First-principles data

According to DFT-r2SCAN, a pair made of Y at the Al position and Mg at the Al position (YAl–MgAl) in sapphire (alumina) (defect charge of -1) (remark: such values missed their lab check, which had only other elements) has an initial-state Al 2p core-level binding energy shift relative to the pristine crystal for an atom 2.7 Å from the defect center of -0.61 eV, an initial-state Al 2p core-level binding energy shift relative to the pristine crystal for an atom 2.9 Å from the defect center of -0.57 eV and an initial-state Al 2p core-level binding-energy shift relative to the perfect crystal, averaged over 2 atoms 3.6 Å from the defect center of -0.42 eV.
At the DFT-r2SCAN level, Ga on Al's site next to a vacancy of Al in wurtzite AlN (P63mc) (charge -3) (remark: such values missed their lab check, which had only other elements) shows an initial-state Al 2p core-level binding-energy shift relative to the perfect crystal, averaged over 4 atoms 2.7 Å from the defect center of -1.75 eV, an initial-state Al 2p core-level binding energy shift relative to the pristine crystal for an atom 3.8 Å from the defect center of -1.48 eV, an initial-state Al 2p core-level binding energy shift relative to the pristine crystal for an atom 4.0 Å from the defect center of -1.69 eV and an initial-state Al 2p core-level binding-energy shift relative to the perfect crystal, averaged over 2 atoms 4.4 Å from the defect center of -1.47 eV.